Computed values

Calculations on AgCoS2 (space group C2/m) with evGW@r2SCAN yield a calculated band gap of 1.4 eV. With M11, we obtain for ZnHfO3 (space group Pnma) a calculated band gap of 11.0 eV. Calculations on Zr3TiC (space group Pm-3m) with hybrid DFT (HSE06) yield a calculated band gap of 0.0 eV. With hybrid DFT (HSE06), we obtain for LuSi2NbO8 (space group I-4m2) a calculated band gap of 4.3 eV.